Calculated properties

Formula, Space group, System, Functional, Remark, Result
"single Ga adatom on suspended graphene with a 555-777 divacancy (3 pentagons, 3 heptagons)", -, "as adsorbed, periodic sheet model with 70 atoms", r2SCAN+rVV10, -, Φ (atom side) 4.48 eV
tantalum monoarsenide, "I4_1md, #109", "free-standing [110] NW (diameter 0.43 nm), 4 atoms per unit cell, composition Ta2As2", PBEsol on rescaled r2SCAN geometries, this method missed its lab check on elements' work functions, Φ 4.66 eV
nickel monosilicide, "Pnma, #62", "freestanding 0.77 nm (100) film, 12 atomic planes, both surfaces ending in Si 0.87 Å above the adjacent Ni plane as cut, ordered O overlayer adsorbed on the upper surface at a coverage of 5.4 atoms nm⁻²", RPBE on rescaled r2SCAN geometries, this method missed its lab check on elements' work functions, "electron work function W, mean of the top and bottom sides 5.27 eV"
TiN, Fm-3m, "free-standing 2.33 nm thick (100) film, 11 atomic layers", DFT (r2SCAN), this method missed its lab check on elements' work functions, Φ 2.80 eV
Ru(0001) slab with a (2×2) O_hcp adlayer at ¼ ML and 4.0 added F adatoms per nm², -, A = 1.01 nm² per surface cell, RPBE//r2SCAN+rVV10, r2SCAN+rVV10 missed its lab check on level shifts, electron work function 6.41 eV; work function change relative to the unmodified surface 1.41 eV
nickel disilicide, "Fm-3m, #225", "free-standing [100] NW (diameter 1.66 nm), 90 atoms per unit cell, composition Ni30Si60", DFT (r2SCAN), this method missed its lab check on elements' work functions, Φ 4.74 eV
pseudomorphically strained Mo thin film on an adsorbate-free W-terminated WC(0001) substrate, -, 1 ML, r2SCAN+rVV10, -, "surface work function 4.46 eV; d_min(first layer–W_sub) 2.57 angstrom; Bader atomic charge averaged over the first layer -0.05 e; abs(ms) per atom in the topmost layer, Hirshfeld partitioning 0.00 Bohr magnetons; εd − EF (top layer) -0.09 eV"
an adlayer of CH3C on Si-terminated tetragonal WSi2(112), -, 1.24 nm² cell, rev-vdW-DF2, "the surface itself rearranges; a forced packing, past saturation", "φ (coverage 9.6 nm⁻²) 3.66 eV; Δq_Bader per adsorbate (mean, negative for electron gain) at 9.6 nm⁻² -1.76 e"